Simulation summary

binary-encounter-Bethe (BEB) theory on Hartree-Fock orbitals with an ωB97M-V threshold run on gaseous SiH3, name: silyl radical (remark: not checked against measurements) finished: electron-impact ionization rate constant (Maxwellian EEDF, T_e = 2 eV) = 2.6e-16 m³/s, electron-impact ionization rate constant (Maxwellian EEDF, T_e = 3 eV) = 1.7e-15 m³/s, electron-impact ionization rate constant (Maxwellian EEDF, T_e = 5 eV) = 9.2e-15 m³/s, electron-impact ionization rate constant (Maxwellian EEDF, T_e = 10 eV) = 4.1e-14 m³/s
binary-encounter-Bethe (BEB) theory on Hartree-Fock orbitals with an ωB97M-V threshold run on gaseous BF3(py), name: trifluoro(pyridine)boron (remark: not checked against measurements) finished: electron-impact ionization rate constant (Maxwellian EEDF, T_e = 2 eV) = 1.2e-16 m³/s, electron-impact ionization rate constant (Maxwellian EEDF, T_e = 3 eV) = 1.3e-15 m³/s, electron-impact ionization rate constant (Maxwellian EEDF, T_e = 5 eV) = 1.1e-14 m³/s, electron-impact ionization rate constant (Maxwellian EEDF, T_e = 10 eV) = 7.1e-14 m³/s
binary-encounter-Bethe (BEB) theory on Hartree-Fock orbitals with an ωB97M-V threshold run on gaseous MoO2ClI, name: chloroiododioxomolybdenum (remark: not checked against measurements; Hartree-Fock's electronic state may differ from DFT's) finished: electron-impact ionization rate constant (Maxwellian EEDF, T_e = 2 eV) = 3.2e-16 m³/s, electron-impact ionization rate constant (Maxwellian EEDF, T_e = 3 eV) = 2.7e-15 m³/s, electron-impact ionization rate constant (Maxwellian EEDF, T_e = 5 eV) = 1.8e-14 m³/s, electron-impact ionization rate constant (Maxwellian EEDF, T_e = 10 eV) = 9.3e-14 m³/s
binary-encounter-Bethe (BEB) theory on Hartree-Fock orbitals with an ωB97M-V threshold run on gaseous BH(OMe)2, name: dimethoxyborane (remark: not checked against measurements) finished: electron-impact ionization rate constant (Maxwellian EEDF, T_e = 2 eV) = 1e-16 m³/s, electron-impact ionization rate constant (Maxwellian EEDF, T_e = 3 eV) = 1.1e-15 m³/s, electron-impact ionization rate constant (Maxwellian EEDF, T_e = 5 eV) = 8.9e-15 m³/s, electron-impact ionization rate constant (Maxwellian EEDF, T_e = 10 eV) = 5.7e-14 m³/s
binary-encounter-Bethe (BEB) theory on Hartree-Fock orbitals with an ωB97M-V threshold run on gaseous SnH3(CF3), name: trihydrido(trifluoromethyl)tin (remark: not checked against measurements) finished: electron-impact ionization rate constant (Maxwellian EEDF, T_e = 2 eV) = 9e-17 m³/s, electron-impact ionization rate constant (Maxwellian EEDF, T_e = 3 eV) = 9.6e-16 m³/s, electron-impact ionization rate constant (Maxwellian EEDF, T_e = 5 eV) = 7.8e-15 m³/s, electron-impact ionization rate constant (Maxwellian EEDF, T_e = 10 eV) = 4.8e-14 m³/s
binary-encounter-Bethe (BEB) theory on Hartree-Fock orbitals with an ωB97M-V threshold run on gaseous InBr3(CO), name: tribromo(carbonyl)indium (remark: not checked against measurements) finished: electron-impact ionization rate constant (Maxwellian EEDF, T_e = 2 eV) = 4.9e-16 m³/s, electron-impact ionization rate constant (Maxwellian EEDF, T_e = 3 eV) = 4.2e-15 m³/s, electron-impact ionization rate constant (Maxwellian EEDF, T_e = 5 eV) = 2.7e-14 m³/s, electron-impact ionization rate constant (Maxwellian EEDF, T_e = 10 eV) = 1.3e-13 m³/s
binary-encounter-Bethe (BEB) theory on Hartree-Fock orbitals with an ωB97M-V threshold run on gaseous TiF2(NH3), name: amminedifluorotitanium (remark: not checked against measurements; Hartree-Fock's electronic state may differ from DFT's) finished: electron-impact ionization rate constant (Maxwellian EEDF, T_e = 2 eV) = 3.7e-16 m³/s, electron-impact ionization rate constant (Maxwellian EEDF, T_e = 3 eV) = 1.8e-15 m³/s, electron-impact ionization rate constant (Maxwellian EEDF, T_e = 5 eV) = 9.3e-15 m³/s, electron-impact ionization rate constant (Maxwellian EEDF, T_e = 10 eV) = 4.7e-14 m³/s
binary-encounter-Bethe (BEB) theory on Hartree-Fock orbitals with an ωB97M-V threshold run on gaseous tBuSH, name: tert-butanethiol (remark: not checked against measurements) finished: electron-impact ionization rate constant (Maxwellian EEDF, T_e = 2 eV) = 3.8e-16 m³/s, electron-impact ionization rate constant (Maxwellian EEDF, T_e = 3 eV) = 2.9e-15 m³/s, electron-impact ionization rate constant (Maxwellian EEDF, T_e = 5 eV) = 1.9e-14 m³/s, electron-impact ionization rate constant (Maxwellian EEDF, T_e = 10 eV) = 9.9e-14 m³/s
binary-encounter-Bethe (BEB) theory on Hartree-Fock orbitals with an ωB97M-V threshold run on gaseous nBuOH, name: 1-butanol (remark: not checked against measurements) finished: electron-impact ionization rate constant (Maxwellian EEDF, T_e = 2 eV) = 1.6e-16 m³/s, electron-impact ionization rate constant (Maxwellian EEDF, T_e = 3 eV) = 1.6e-15 m³/s, electron-impact ionization rate constant (Maxwellian EEDF, T_e = 5 eV) = 1.2e-14 m³/s, electron-impact ionization rate constant (Maxwellian EEDF, T_e = 10 eV) = 7.5e-14 m³/s
binary-encounter-Bethe (BEB) theory on Hartree-Fock orbitals with an ωB97M-V threshold run on gaseous In(SH)2, name: bis(sulfanyl)indium (remark: not checked against measurements) finished: electron-impact ionization rate constant (Maxwellian EEDF, T_e = 2 eV) = 6.6e-16 m³/s, electron-impact ionization rate constant (Maxwellian EEDF, T_e = 3 eV) = 4.4e-15 m³/s, electron-impact ionization rate constant (Maxwellian EEDF, T_e = 5 eV) = 2.4e-14 m³/s, electron-impact ionization rate constant (Maxwellian EEDF, T_e = 10 eV) = 1e-13 m³/s
binary-encounter-Bethe (BEB) theory on Hartree-Fock orbitals with an ωB97M-V threshold run on gaseous CF3C≡CF, name: tetrafluoropropyne (remark: not checked against measurements) finished: electron-impact ionization rate constant (Maxwellian EEDF, T_e = 2 eV) = 6.2e-17 m³/s, electron-impact ionization rate constant (Maxwellian EEDF, T_e = 3 eV) = 6.4e-16 m³/s, electron-impact ionization rate constant (Maxwellian EEDF, T_e = 5 eV) = 5.2e-15 m³/s, electron-impact ionization rate constant (Maxwellian EEDF, T_e = 10 eV) = 3.5e-14 m³/s
binary-encounter-Bethe (BEB) theory on Hartree-Fock orbitals with an ωB97M-V threshold run on gaseous MnI2, name: manganese diiodide (remark: not checked against measurements; its ionization threshold is unsure; Hartree-Fock's electronic state may differ from DFT's) finished: electron-impact ionization rate constant (Maxwellian EEDF, T_e = 2 eV) = 7.4e-16 m³/s, electron-impact ionization rate constant (Maxwellian EEDF, T_e = 3 eV) = 5.4e-15 m³/s, electron-impact ionization rate constant (Maxwellian EEDF, T_e = 5 eV) = 3e-14 m³/s, electron-impact ionization rate constant (Maxwellian EEDF, T_e = 10 eV) = 1.3e-13 m³/s
binary-encounter-Bethe (BEB) theory on Hartree-Fock orbitals with an ωB97M-V threshold run on gaseous CoBr(CO), name: bromo(carbonyl)cobalt (remark: not checked against measurements; Hartree-Fock's electronic state may differ from DFT's) finished: electron-impact ionization rate constant (Maxwellian EEDF, T_e = 2 eV) = 3.9e-16 m³/s, electron-impact ionization rate constant (Maxwellian EEDF, T_e = 3 eV) = 2.7e-15 m³/s, electron-impact ionization rate constant (Maxwellian EEDF, T_e = 5 eV) = 1.5e-14 m³/s, electron-impact ionization rate constant (Maxwellian EEDF, T_e = 10 eV) = 7.1e-14 m³/s
binary-encounter-Bethe (BEB) theory on Hartree-Fock orbitals with an ωB97M-V threshold run on gaseous Si(nBu)Cl2, name: butyldichlorosilicon (remark: not checked against measurements) finished: electron-impact ionization rate constant (Maxwellian EEDF, T_e = 2 eV) = 4.6e-16 m³/s, electron-impact ionization rate constant (Maxwellian EEDF, T_e = 3 eV) = 3.5e-15 m³/s, electron-impact ionization rate constant (Maxwellian EEDF, T_e = 5 eV) = 2.4e-14 m³/s, electron-impact ionization rate constant (Maxwellian EEDF, T_e = 10 eV) = 1.3e-13 m³/s
binary-encounter-Bethe (BEB) theory on Hartree-Fock orbitals with an ωB97M-V threshold run on gaseous WEtCl5, name: pentachloro(ethyl)tungsten (remark: not checked against measurements; Hartree-Fock's electronic state may differ from DFT's) finished: electron-impact ionization rate constant (Maxwellian EEDF, T_e = 2 eV) = 3.5e-16 m³/s, electron-impact ionization rate constant (Maxwellian EEDF, T_e = 3 eV) = 3.5e-15 m³/s, electron-impact ionization rate constant (Maxwellian EEDF, T_e = 5 eV) = 2.7e-14 m³/s, electron-impact ionization rate constant (Maxwellian EEDF, T_e = 10 eV) = 1.6e-13 m³/s
binary-encounter-Bethe (BEB) theory on Hartree-Fock orbitals with an ωB97M-V threshold run on gaseous InBrI, name: bromoiodoindium (remark: not checked against measurements) finished: electron-impact ionization rate constant (Maxwellian EEDF, T_e = 2 eV) = 6.7e-16 m³/s, electron-impact ionization rate constant (Maxwellian EEDF, T_e = 3 eV) = 4.8e-15 m³/s, electron-impact ionization rate constant (Maxwellian EEDF, T_e = 5 eV) = 2.6e-14 m³/s, electron-impact ionization rate constant (Maxwellian EEDF, T_e = 10 eV) = 1.2e-13 m³/s
binary-encounter-Bethe (BEB) theory on Hartree-Fock orbitals with an ωB97M-V threshold run on gaseous SeMe, name: methylselenium (remark: not checked against measurements) finished: electron-impact ionization rate constant (Maxwellian EEDF, T_e = 2 eV) = 3.7e-16 m³/s, electron-impact ionization rate constant (Maxwellian EEDF, T_e = 3 eV) = 2.5e-15 m³/s, electron-impact ionization rate constant (Maxwellian EEDF, T_e = 5 eV) = 1.3e-14 m³/s, electron-impact ionization rate constant (Maxwellian EEDF, T_e = 10 eV) = 6e-14 m³/s
binary-encounter-Bethe (BEB) theory on Hartree-Fock orbitals with an ωB97M-V threshold run on gaseous SiH3SiH, name: silylsilylene (remark: not checked against measurements) finished: electron-impact ionization rate constant (Maxwellian EEDF, T_e = 2 eV) = 5.3e-16 m³/s, electron-impact ionization rate constant (Maxwellian EEDF, T_e = 3 eV) = 3.5e-15 m³/s, electron-impact ionization rate constant (Maxwellian EEDF, T_e = 5 eV) = 1.9e-14 m³/s, electron-impact ionization rate constant (Maxwellian EEDF, T_e = 10 eV) = 8e-14 m³/s
binary-encounter-Bethe (BEB) theory on Hartree-Fock orbitals with an ωB97M-V threshold run on gaseous W(CO)(N2), name: carbonyl(dinitrogen)tungsten (remark: not checked against measurements; Hartree-Fock's electronic state may differ from DFT's; a ground state's spin is unsure) finished: electron-impact ionization rate constant (Maxwellian EEDF, T_e = 2 eV) = 1e-15 m³/s, electron-impact ionization rate constant (Maxwellian EEDF, T_e = 3 eV) = 5.1e-15 m³/s, electron-impact ionization rate constant (Maxwellian EEDF, T_e = 5 eV) = 2.3e-14 m³/s, electron-impact ionization rate constant (Maxwellian EEDF, T_e = 10 eV) = 9.2e-14 m³/s
binary-encounter-Bethe (BEB) theory on Hartree-Fock orbitals with an ωB97M-V threshold run on gaseous Ga(Me-amd), name: (N,N'-dimethylacetamidinato)gallium (remark: not checked against measurements) finished: electron-impact ionization rate constant (Maxwellian EEDF, T_e = 2 eV) = 9.4e-16 m³/s, electron-impact ionization rate constant (Maxwellian EEDF, T_e = 3 eV) = 5.3e-15 m³/s, electron-impact ionization rate constant (Maxwellian EEDF, T_e = 5 eV) = 2.7e-14 m³/s, electron-impact ionization rate constant (Maxwellian EEDF, T_e = 10 eV) = 1.2e-13 m³/s
binary-encounter-Bethe (BEB) theory on Hartree-Fock orbitals with an ωB97M-V threshold run on gaseous Ga(SiH3)2, name: bis(silyl)gallium (remark: not checked against measurements) finished: electron-impact ionization rate constant (Maxwellian EEDF, T_e = 2 eV) = 9.4e-16 m³/s, electron-impact ionization rate constant (Maxwellian EEDF, T_e = 3 eV) = 5.2e-15 m³/s, electron-impact ionization rate constant (Maxwellian EEDF, T_e = 5 eV) = 2.6e-14 m³/s, electron-impact ionization rate constant (Maxwellian EEDF, T_e = 10 eV) = 1.1e-13 m³/s
binary-encounter-Bethe (BEB) theory on Hartree-Fock orbitals with an ωB97M-V threshold run on gaseous Ru(O2CH)2, name: bis(formato)ruthenium (remark: not checked against measurements; Hartree-Fock's electronic state may differ from DFT's) finished: electron-impact ionization rate constant (Maxwellian EEDF, T_e = 2 eV) = 1.6e-16 m³/s, electron-impact ionization rate constant (Maxwellian EEDF, T_e = 3 eV) = 1.5e-15 m³/s, electron-impact ionization rate constant (Maxwellian EEDF, T_e = 5 eV) = 1.2e-14 m³/s, electron-impact ionization rate constant (Maxwellian EEDF, T_e = 10 eV) = 7.1e-14 m³/s
binary-encounter-Bethe (BEB) theory on Hartree-Fock orbitals with an ωB97M-V threshold run on gaseous W(CF3)F5, name: pentafluoro(trifluoromethyl)tungsten (remark: not checked against measurements; its ionization threshold is unsure; Hartree-Fock's electronic state may differ from DFT's) finished: electron-impact ionization rate constant (Maxwellian EEDF, T_e = 2 eV) = 2.1e-17 m³/s, electron-impact ionization rate constant (Maxwellian EEDF, T_e = 3 eV) = 3e-16 m³/s, electron-impact ionization rate constant (Maxwellian EEDF, T_e = 5 eV) = 3.8e-15 m³/s, electron-impact ionization rate constant (Maxwellian EEDF, T_e = 10 eV) = 3.7e-14 m³/s
binary-encounter-Bethe (BEB) theory on Hartree-Fock orbitals with an ωB97M-V threshold run on gaseous CrO2(OH), name: hydroxodioxochromium (remark: not checked against measurements; its ionization threshold is unsure; Hartree-Fock's electronic state may differ from DFT's) finished: electron-impact ionization rate constant (Maxwellian EEDF, T_e = 2 eV) = 4.4e-17 m³/s, electron-impact ionization rate constant (Maxwellian EEDF, T_e = 3 eV) = 5.2e-16 m³/s, electron-impact ionization rate constant (Maxwellian EEDF, T_e = 5 eV) = 4.7e-15 m³/s, electron-impact ionization rate constant (Maxwellian EEDF, T_e = 10 eV) = 3.3e-14 m³/s
binary-encounter-Bethe (BEB) theory on Hartree-Fock orbitals with an ωB97M-V threshold run on gaseous HfMe3, name: trimethylhafnium (remark: not checked against measurements; Hartree-Fock's electronic state may differ from DFT's) finished: electron-impact ionization rate constant (Maxwellian EEDF, T_e = 2 eV) = 1.1e-15 m³/s, electron-impact ionization rate constant (Maxwellian EEDF, T_e = 3 eV) = 5.5e-15 m³/s, electron-impact ionization rate constant (Maxwellian EEDF, T_e = 5 eV) = 2.7e-14 m³/s, electron-impact ionization rate constant (Maxwellian EEDF, T_e = 10 eV) = 1.2e-13 m³/s
binary-encounter-Bethe (BEB) theory on Hartree-Fock orbitals with an ωB97M-V threshold run on gaseous MoCl5(SMe), name: pentachloro(methanethiolato)molybdenum (remark: not checked against measurements; its ionization threshold is unsure; Hartree-Fock's electronic state may differ from DFT's; spin-contaminated) finished: electron-impact ionization rate constant (Maxwellian EEDF, T_e = 2 eV) = 4.9e-16 m³/s, electron-impact ionization rate constant (Maxwellian EEDF, T_e = 3 eV) = 4.4e-15 m³/s, electron-impact ionization rate constant (Maxwellian EEDF, T_e = 5 eV) = 3.1e-14 m³/s, electron-impact ionization rate constant (Maxwellian EEDF, T_e = 10 eV) = 1.7e-13 m³/s
binary-encounter-Bethe (BEB) theory on Hartree-Fock orbitals with an ωB97M-V threshold run on gaseous InMe2Cl, name: chlorodimethylindium (remark: not checked against measurements) finished: electron-impact ionization rate constant (Maxwellian EEDF, T_e = 2 eV) = 3e-16 m³/s, electron-impact ionization rate constant (Maxwellian EEDF, T_e = 3 eV) = 2.6e-15 m³/s, electron-impact ionization rate constant (Maxwellian EEDF, T_e = 5 eV) = 1.7e-14 m³/s, electron-impact ionization rate constant (Maxwellian EEDF, T_e = 10 eV) = 9.1e-14 m³/s
binary-encounter-Bethe (BEB) theory on Hartree-Fock orbitals with an ωB97M-V threshold run on gaseous SnMe3(CH2Ph), name: (benzyl)trimethyltin (remark: not checked against measurements) finished: electron-impact ionization rate constant (Maxwellian EEDF, T_e = 2 eV) = 1e-15 m³/s, electron-impact ionization rate constant (Maxwellian EEDF, T_e = 3 eV) = 6.9e-15 m³/s, electron-impact ionization rate constant (Maxwellian EEDF, T_e = 5 eV) = 4.1e-14 m³/s, electron-impact ionization rate constant (Maxwellian EEDF, T_e = 10 eV) = 2e-13 m³/s
binary-encounter-Bethe (BEB) theory on Hartree-Fock orbitals with an ωB97M-V threshold run on gaseous SiEt3, name: triethylsilicon (remark: not checked against measurements) finished: electron-impact ionization rate constant (Maxwellian EEDF, T_e = 2 eV) = 9e-16 m³/s, electron-impact ionization rate constant (Maxwellian EEDF, T_e = 3 eV) = 5.2e-15 m³/s, electron-impact ionization rate constant (Maxwellian EEDF, T_e = 5 eV) = 2.9e-14 m³/s, electron-impact ionization rate constant (Maxwellian EEDF, T_e = 10 eV) = 1.4e-13 m³/s
binary-encounter-Bethe (BEB) theory on Hartree-Fock orbitals with an ωB97M-V threshold run on gaseous SiFCl, name: chlorofluorosilylene (remark: not checked against measurements) finished: electron-impact ionization rate constant (Maxwellian EEDF, T_e = 2 eV) = 1.4e-16 m³/s, electron-impact ionization rate constant (Maxwellian EEDF, T_e = 3 eV) = 1.2e-15 m³/s, electron-impact ionization rate constant (Maxwellian EEDF, T_e = 5 eV) = 8.6e-15 m³/s, electron-impact ionization rate constant (Maxwellian EEDF, T_e = 10 eV) = 4.6e-14 m³/s
binary-encounter-Bethe (BEB) theory on Hartree-Fock orbitals with an ωB97M-V threshold run on gaseous Zr(SH)2, name: bis(sulfanyl)zirconium (remark: not checked against measurements; Hartree-Fock's electronic state may differ from DFT's; a ground state's spin is unsure) finished: electron-impact ionization rate constant (Maxwellian EEDF, T_e = 2 eV) = 1.1e-15 m³/s, electron-impact ionization rate constant (Maxwellian EEDF, T_e = 3 eV) = 6.3e-15 m³/s, electron-impact ionization rate constant (Maxwellian EEDF, T_e = 5 eV) = 3e-14 m³/s, electron-impact ionization rate constant (Maxwellian EEDF, T_e = 10 eV) = 1.2e-13 m³/s
binary-encounter-Bethe (BEB) theory on Hartree-Fock orbitals with an ωB97M-V threshold run on gaseous RuCpMe(CO)2, name: dicarbonyl(cyclopentadienyl)(methyl)ruthenium (remark: not checked against measurements; Hartree-Fock's electronic state may differ from DFT's) finished: electron-impact ionization rate constant (Maxwellian EEDF, T_e = 2 eV) = 7e-16 m³/s, electron-impact ionization rate constant (Maxwellian EEDF, T_e = 3 eV) = 4.9e-15 m³/s, electron-impact ionization rate constant (Maxwellian EEDF, T_e = 5 eV) = 2.9e-14 m³/s, electron-impact ionization rate constant (Maxwellian EEDF, T_e = 10 eV) = 1.5e-13 m³/s